CdInGaSe2Te2 (space group C2) by DSH -> calculated electronic band gap 2.1 eV
TiWPtAl3 (space group Amm2), -3% uniaxial strain along [010], other dimensions held by r2SCAN+SOC -> calculated electronic band gap 0.0 eV
La3YB4S12 (space group Pm) by HSE06 -> calculated electronic band gap 2.6 eV
BaHfSb2 (space group R-3m), on the lattice of BaHfAs2 by OFR2 -> calculated electronic band gap 0.0 eV
LaCuRhGe2 (space group I-4m2) by HSE06 -> calculated electronic band gap 0.0 eV
Ba2V3O9 (space group P2_1), +1% biaxial strain in the (001) plane, other dimensions held by HSE06 -> calculated electronic band gap 2.9 eV
Hg2Mg4SeTe5 (space group P3m1), +0.8% uniaxial strain along [11-20] by HSE06 -> calculated electronic band gap 0.7 eV
Ni2In2Ge (space group P-3m1) by HSE06 -> calculated electronic band gap 0.0 eV
Ba2ZnWO6 (space group Fm-3m), +3.6% biaxial strain in the (110) plane, other dimensions held by HSE06 -> calculated electronic band gap 4.4 eV
TiPdAu (space group I4mm), -1.5% biaxial strain in the (110) plane by LDA -> calculated electronic band gap 0.0 eV
Si2CN4 (space group Aea2) by GW (G₀W₀@r2SCAN) -> calculated electronic band gap 6.9 eV
In5AlP4As2 (space group P3m1) by PBEsol+SOC -> calculated electronic band gap 0.3 eV